First-principles data

r²SCAN gives a Ga atom (bonded to 4 O; 3.44 Å from the defect) at interstitial H (charge -1; as a hydroxyl; nearest metals Zn at 2.5 Å, Zn at 2.6 Å, In at 2.6 Å, In at 2.8 Å and Ga at 2.9 Å) in amorphous InGaZnO4 (remark: not checked against measurements; a learned potential made the glass; metals trap two of the electrons, and in HSE06 such forms are almost never as stable as charge +1; includes a lasting rearrangement of the glass; without the cell's charged background, about 0.2 eV higher per unit of positive charge; with the core hole its sign may differ) an initial-state chemical shift of the Ga 1s binding energy from its mean in the defect-free film of 0.04 eV and an initial-state Ga 1s core-level binding energy shift relative to the same atom in the defect-free structure of -0.12 eV.
rev-vdW-DF2//r²SCAN+rVV10 predicts that the etch step (*O)2ZrF2 + HF(g) + H2O(g) → (*O)ZrF3···*OH + H2O(g) (HF adding across the Zr-O back bond, with H2O as the proton's relay; once the site has reacted with 1 HF; Zr in place of the reacting Si atom; the site also has a dative bond to *OH) on α-cristobalite SiO2(101) slab terminated by 4.9 single Si–OH groups per nm² of surface (supercell cross-section 1.63 nm²) (remark: r2SCAN+rVV10 missed its lab check on barriers) has a ΔE‡ measured from the separated reactants of -1.47 eV.